crystal  symmetry  system  theory  remark  result
HfTaAu  P4/nmm  (100) surface, 8.6 Å film  GGA-PBEsol  -  work function 3.89 eV
TiMoMn$_4$  F$\bar{4}$3m  Nb-on-Ti substitution, substituted fraction x = 1/4  SCAN  -  DOS within ~0.4 eV of E$_F$ 1.319 states/eV per atom
CoCu  R-3m  (11-20) surface, 3.7 Å film  GGA-PBEsol  -  calculated band gap 0.00 eV
TiV$_4$Pt$_5$  P4/mmm  -  r²SCAN  -  unit cell dimension a 2.704 Å; lattice constant c 19.46 Å; calculated density 14.32 g/cc; avg. NN distance r$_{NN}$ 2.702 Å; minimum distance between any two atoms 2.698 Å
HfPt2O6  P-31m  -  r²SCAN  -  unit cell dimension a 5.187 Å; lattice constant c 4.394 Å; calculated density 10.78 g/cc; avg. NN distance r$_{NN}$ 2.019 Å; minimum distance between any two atoms 2.008 Å
TaW5Mo4  P4/mmm  (110) surface, 6.7 Å film  PET-OMAD-S (machine-learned potential)  -  E$_{surf}$ 3.29 J m⁻²
CoNi$_2$Cu$_3$Al$_6$  Cmmm  Pt-on-Ni substitution, substituted fraction x = 1/4  GGA-PBEsol  -  DOS within ~0.4 eV of E$_F$ 0.325 states/eV per atom; DOS spin polarization near E$_F$ -2.33 %
Cr3C  Pnma  (010) surface, 16.5 Å film  HSE  -  DOS within ~0.2 eV of E$_F$ 0.521 states/eV per atom
ordered AlAs$_{0.5}$Sb$_{0.5}$  Pm  -  HSE  doubtful: it includes the strain energy of another functional's geometry  enthalpy of formation -0.42 eV atom⁻¹
GaBiO$_4$  Cmmm  S-on-O substitution (next to 1 Bi and 2 Ga), substituted fraction x = 1/16  r²SCAN  doubtful: the result may have an error that comes from the set-up or the analysis  ⟨d⟩ from the doped site to its 3 NNs 2.353 Å
RbBS$_3$  P2$_1$/c  -  GGA-PBEsol  -  enthalpy of formation -0.77 eV atom⁻¹
La$_3$IrNi$_2$Sn$_3$  P31m  -  r²SCAN  -  unit cell dimension a 7.484 Å; lattice constant c 4.185 Å
SnPtS2Te2  Imm2  (110) surface, 10.8 Å film  N12  -  EA 4.63 eV
TiPtSO$_3$  Cm  -  HSEsol  -  DOS within ~0.4 eV of E$_F$ 0.143 states/eV per atom
Ta$_3$V$_2$N$_5$  P$\bar{6}$m2  neutral Ta vacancy (site 1 of 2), 40-atom supercell  HISS  -  DOS within ~0.4 eV of E$_F$ 0.113 states/eV per atom
YAlCO  R-3m  -  r²SCAN  -  direction-averaged hole mass m$_h$ (harmonic mean) 0.407 m_e
Y6C2PS3  C2/m  Si substituting for C, 1 in 6  WC  -  DOS within ~0.4 eV of E$_F$ 0.178 states/eV per atom
Ba4SSe3  R-3m  (11-20) surface, 6.9 Å film  r²SCAN  -  EA 2.16 eV
Mg$_5$Pd$_4$In$_4$  P$\bar{1}$  -  r2SCAN+SOC  -  DOS within ~0.4 eV of E$_F$ 0.257 states/eV per atom
SrCaSb  I4/mmm  (100) slab, t$_{film}$ = 4.8 Å  TASK  -  EA 1.39 eV
NbTe$_5$  Cmcm  Sb-on-Nb substitution, substituted fraction x = 1/6  optB88-vdW  doubtful: it includes the strain energy of another functional's geometry  substitution energy 1.84 eV
Rh3In4  R-3m  (0001) surface, 14.5 Å film  HSE  -  calculated band gap 0.00 eV
RuPd$_7$  Fm$\bar{3}$m  neutral Ru vacancy, 32-atom supercell  DFT-LDA  -  DOS within ~0.4 eV of E$_F$ 1.667 states/eV per atom
Ba$_3$BiAsS$_8$  P3m1  -  LAK  -  average volume per atom 29.6 A^3/atom